formula	system	method	remark	mean Mo-O bond length between added atoms and the substrate [Å]	mean Mo-Si bond length between added atoms and the substrate [Å]	mean Si-O bond length between added atoms and the substrate [Å]
Mo/Si-terminated A15 Mo3Si(100) under a thin melt-quenched SiO2 layer	layer of 38 atoms per nm², mean of 2 samples, 95 Å² surface cell	DFT-r2SCAN	a learned potential made the layer	2.19	3.06	1.77